First-principles data

| Compound | Symmetry | System | Functional | Remark | Result |
|---|---|---|---|---|---|
| amorphous InGaZnO4 | - | O atom (neighbours Zn at 1.88 Å (which has 4 O), Zn at 1.89 Å (3 O), In at 2.18 Å (6 O); 2.64 Å from the defect) at interstitial H (charge -1; as H on metal; nearest metals Ga at 1.6 Å, Zn at 1.8 Å, Zn at 2.9 Å, Zn at 3.2 Å and Zn at 3.3 Å) | LAK ΔSCF on r2SCAN geometries | not checked against measurements; a learned potential made the glass; the structure isn't a minimum in HSE06; usually not the lowest form at this charge; without the cell's charged background, about 0.2 eV higher per unit of positive charge | O 1s chemical shift in binding energy, referenced to the average of all O sites in the defect-free film -0.84 eV |
| cleavage of the Sn–O bond of Sn(OH)₃–OSi(OH)₃, a molecular model of tin silicate, by HF together with H₃O⁺ in water | - | 3 further explicit waters, etchant at 1 mol/L, its parts already together, a path on which the metal first binds the new group | ωB97M-V/C-PCM//B3LYP-D4 | this method missed its lab check; includes the metal's uptake of water; the metal may hold too few waters; forms with a further bridge, which can be much lower, were left out | relative Gibbs energy of the pre-reactive complex (25 °C, separated reactants as zero) -76.4 kJ mol⁻¹; G(TS1) − G(separated reactants) for Sn–F formation at 25 °C -30.3 kJ mol⁻¹; G_rel of the 1st intermediate (intact bond, new metal-bound group other than H2O, T = 25 °C, referenced to separated reactants) -109.9 kJ mol⁻¹; Gibbs free energy of the second intermediate (bond intact, new non-water ligand on the metal) relative to the separated reactants at 25 °C -72.2 kJ mol⁻¹; free energy of the third transition state (Sn-O bond breaking) with respect to the isolated reactants at 25 °C -19.7 kJ mol⁻¹; product-complex free energy at 25 °C, referenced to the free reactants -75.0 kJ mol⁻¹ |
| Si vacancy on Ni/Si-terminated fluorite NiSi2(331) | - | ideal cut, lowest-energy termination | RPBE + transition-state theory with r2SCAN vibrations | the same calculation in r2SCAN missed its lab check on pure metals' adatoms; which defect holds an off-stoichiometry is unsure; this ideal face wouldn't be stable in equilibrium | log10 of the surface diffusion coefficient for mass transport times layer thickness, δD_s in cm³/s, at 100 °C across [-110] for the stoichiometric crystal -38.8; log10 of the surface diffusion coefficient for mass transport times layer thickness, δD_s in cm³/s, at 300 °C across [-110] for the stoichiometric crystal -27.8; log10 of the surface diffusion coefficient for mass transport times layer thickness, δD_s in cm³/s, at 400 °C across [-110] for the stoichiometric crystal -24.9 |
| silanol-terminated SiO₂ (α-cristobalite, (101) face) with 4.9 single ≡Si–OH sites per nm² | - | Al atom (bonded to 3 C, and to O of the surface) of intact adsorbed AlMe3, coverage 0.61 per nm² | PBEsol ΔSCF on r2SCAN+rVV10 geometries | its lab check passed, but had no case like this; its calibration, in a metal, may not carry over | Al 2p3/2 binding energy (referenced to the vacuum level of the adsorbate-free surface, calibrated to one measured line) 77.95 eV |
| surface dissociation step AlH₃I* + * → AlH₂I* + H* on Al/Sc-terminated Al₃Sc(111) | - | - | r2SCAN+rVV10//rev-vdW-DF2 | the same calculation in rev-vdW-DF2 missed its lab check; a pose with a barely broken bond is lower; the saddle has no imaginary mode on a rigid slab | forward barrier Ea,fwd, referenced to the adsorbed reactant 0.03 eV |
| germanium (100)-(2×1) surface with one SH group and one hydrogen atom per dimer and the groups lined up on one side of the row | - | band of the S-H stretch of SH bonded to Ge (4 modes per cell), 1.3 nm² cell | rev-vdW-DF2 | not checked against measurements | IR intensity per cell with the field normal to the surface 0.3 km/mol |
| gaseous ReOF4 | - | name: tetrafluorooxorhenium | ωB97M-V//ωB97X-D3(BJ) | - | Re 5d character of the orbital vacated on vertical ionization 63 %; F 2p character of the orbital vacated on vertical ionization 33 %; r_rms (ionized orbital, vertical ionization) 1.3 angstrom |
| the 180° domain wall on (010) in polar orthorhombic (Pca21) HfO2 | - | with the tetragonal pattern reversed and the polar layers in register, which is locally Pbca, at -1% biaxial strain across the polar axis | r2SCAN+rVV10 | - | mean Hf bond length inside a domain 2.134 angstrom; mean Hf bond length at the domain wall 2.132 angstrom; mean bond length about Hf atoms at the energy maximum along the wall-migration path 2.170 angstrom |
| c-silicon | - | In–vacancy pair (VSi–InSi), charge -2, spin 1/2, about C2h symmetry, nucleus: Si with 4 Si at 2.36 to 2.38 Å, 3.94 Å from the atom with the most spin, mean of 4 alike | r2SCAN on HSE06 geometries | - | ∫(ρ↑ − ρ↓) dV over the atom's Voronoi cell 0.011 electrons |
| the reaction Pt(CH3)(cod)* → Pt(CH3)* + cod* on Si-terminated PtSi(011) (axes b < a < c) | - | cod: 1,5-cyclooctadiene | rev-vdW-DF2 | this method puts whole depositions too far uphill | ΔEr (each adsorbed species calculated separately) -0.33 eV |
| Ru(10-11) with adsorbed CCHO | - | - | rev-vdW-DF2 | this method missed its lab check | formation energy w.r.t. CH₄(g) + H₂O(g) + H₂(g) 1.67 eV |
| tetragonal Ni₂ScSi₂ | I4/mmm | (110) top surface, current in that plane and perpendicular to [1-10], single crystal with fully diffuse surfaces | r2SCAN + a Boltzmann size-effect model | not checked against measurements; its bulk resistivity comes from a calculation that missed its lab check | line resistivity at 295 K (5 nm CD, aspect ratio 1) 21.5 μΩ-cm; line resistivity at 295 K (10 nm CD, aspect ratio 1) 16.2 μΩ-cm; line resistivity at 295 K (20 nm CD, aspect ratio 1) 13.5 μΩ-cm |